{"formula": "a-Ga-Zn-O (cation ratio Ga:Zn = 2:1)", "case": "Ga atom (with a share of the trapped electrons; neighbours O at 1.86, 1.88 and 1.96 Å; nearest metal Ga at 2.46 Å; 1.48 Å from the defect) at an O vacancy (charge 0; the missing O was bonded to 3 Ga; nearest metals Ga at 1.5 Å, Ga at 1.9 Å, Ga at 2.2 Å, Ga at 3.1 Å and Zn at 3.4 Å)", "xc": "HSE06 on r²SCAN geometries", "remark": "such values missed their lab check; a learned potential made the glass; includes a lasting rearrangement of the glass", "⁷¹Ga quadrupole coupling C_Q (eQV_zz/h) [MHz]": -32.4, "asymmetry parameter of the nuclear quadrupole interaction": 0.22}
{"formula": "WCl5/β-Ga2O3(010) (clean surface)", "case": "coverage 0.73 per nm², intact", "xc": "r²SCAN+rVV10", "remark": "the surface is metastable, as it has a lower form; at best metastable, as a reacted form is lower in r2SCAN+rVV10; a bond of the surface opens", "shortest bond from adsorbate Cl to surface Ga [Å]": 2.21, "shortest bond from adsorbate W to surface O [Å]": 1.82, "largest Δd(W-Cl) on adsorption [Å]": 0.341}
{"formula": "rutile TiO2 codoped with 1 Sb_Ti and 1 N_O per 16 f.u.", "case": "lowest arrangement found, stress-free, space group Fmm2", "xc": "r²SCAN+rVV10", "remark": "not checked against measurements", "O character of the VBM": 0.65, "N character of the VBM": 0.24, "Ti character of the VBM": 0.10, "proportion of the conduction band edge derived from titanium states": 0.90, "proportion of the conduction band edge derived from oxygen states": 0.05}
{"formula": "H2* splitting into 2 H* on Ru(10-15) precovered with 1.8 dmpd per nm²", "case": "1.69 nm² cell, dmpd: 2,4-dimethylpentadienyl", "xc": "r²SCAN+rVV10//rev-vdW-DF2", "remark": "the same calculation in rev-vdW-DF2 missed its lab check on clean surfaces' barriers; the clean surface's cell may differ in width; the top lies below the separated reactants or products", "change in transition-state energy from the clean surface, with both energies relative to the gas [eV]": -0.02}